Computed values

An O atom (in ClMoO2; bonded to Mo, and to Zn of the surface) of the adsorbed product of the step MoO2Cl2 → MoO2Cl* + Cl* on pristine wurtzite ZnO(10-10) (surface coverage 0.75 nm⁻²) was studied in r2SCAN+rVV10 (remark: the product may have lower forms), where its bond length O-Mo equals 1.75 Å, its bond length O-Zn (to the surface) equals 1.99 Å and its height above the adsorbate-free surface's top heavy atom equals 1.6 Å. An O atom (bonded to Mo, and to Al of the surface; one of 2 alike) of intact adsorbed MoO2Cl2 on bare NiAl(110) (coverage 1.08 per nm²) was studied in r2SCAN+rVV10, where its bond length O-Mo equals 1.81 Å, its bond length O-Al (to the surface) equals 1.85 Å and its height above the adsorbate-free surface's top heavy atom equals 1.9 Å. Within r2SCAN+rVV10, an O atom (in ClMoO2; bonded to Mo) of the adsorbed product of the step MoO2Cl2 → MoO2Cl* + Cl* on beta-Ga2O3 (010) (clean surface) (surface coverage 0.73 nm⁻²) (remark: the surface is metastable, as it has a lower form; the product may have lower forms) is found to have a bond length O-Mo of 1.67 Å and a height above the adsorbate-free surface's top heavy atom of 2.9 Å. An O atom (in ClMoO2; bonded to Mo, and to Hf of the surface) of the adsorbed product of the step O-H* + MoO2Cl2 → O-MoO2Cl* + HCl on amorphous HfO2 surface with OH at an areal density of 6.7 nm⁻² (surface coverage 0.84 nm⁻²) was studied in r2SCAN+rVV10 (remark: one small patch, and a learned potential made the glass; the product may have lower forms), where its bond length O-Mo equals 1.79 Å, its bond length O-Hf (to the surface) equals 2.15 Å and its height above the adsorbate-free surface's top heavy atom equals -0.9 Å.